Formula & Case & Method & Remark & Result \\
\hline
a-InGaZnO (In:Ga:Zn = 2:1:2) & random O atom, undefected & LAK with a full core hole on r²SCAN geometries & such values missed their lab check; a learned potential made the glass & 56-site mean of the normalised first moment M1/M0 of the O K-edge XAS (528–548 eV integration window, 1 eV broadening, calibrated against the measured ZnO peak) 538.45 eV; lowest O K-edge XAS centroid among 56 sites (528–548 eV window, 1 eV broadening, aligned to the experimental peak of ZnO) 537.91 eV; highest O K-edge XAS centroid among 56 sites (528–548 eV window, 1 eV broadening, aligned to the experimental peak of ZnO) 539.12 eV; 1σ of the O K-edge XANES centroid (N = 56 sites) 0.27 eV; spectral centroid Ec of the O K-edge absorption over 528–548 eV at 1 eV broadening, calibrated using the measured ZnO peak and averaged over the 5 sites with 2 Ga + 1 Zn coordination 538.72 eV \\
amorphous indium gallium oxide with an atomic In:Ga ratio of 2:1 & O atom (neighbours In at 2.04 Å (which has 5 O), In at 2.09 Å (6 O), In at 2.13 Å (5 O); 2.42 Å from the defect) at interstitial H (charge -1; as H on metal; nearest metals In at 1.8 Å, In at 2.0 Å, In at 3.0 Å, In at 3.4 Å and Ga at 3.5 Å) & r2SCAN & such values missed their lab check; a learned potential made the glass; usually not the lowest form at this charge; includes a lasting rearrangement of the glass & C_Q (e²qQ/h) of ¹⁷O 6.79 MHz; electric field gradient asymmetry parameter 0.18 \\
α-cristobalite SiO2(101) with 4.9 single silanols per nm² & reaction Si-O-H* + SiH3(NiPr2) → Si-O-SiH3* + HNiPr2 (next cycle's ligand exchange; following O-H* + SiCl4 → O-SiCl3* + HCl and then O-SiCl3* + H2O → O-SiCl2(OH)* + HCl and then O-SiCl2(OH)* + H2O → O-SiCl(OH)2* + HCl and then O-SiCl(OH)2* + H2O → O-Si(OH)3* + HCl; the grafted Si is bonded to one O of the surface), 1.63 nm² cell & r²SCAN+rVV10 & - & top of the slab's occupied states referenced to vacuum before the step -7.95 eV; E_LUMO of the slab vs. vacuum (before the step) -1.39 eV; highest occupied level of the slab relative to the vacuum level after the reaction and removal of any gaseous product -7.92 eV; slab LUMO energy relative to vacuum after the reaction step (any gaseous product removed) -1.68 eV \\
a 3-layer stack of H-MoTe2 in AbA CaC AbA stacking & sites lettered from the bottom, anions in capitals & optB86b-vdW & not checked against measurements; sensitive to the choice of valence shells & layer-layer binding energy per vdW interface 24.80 meV Å⁻² \\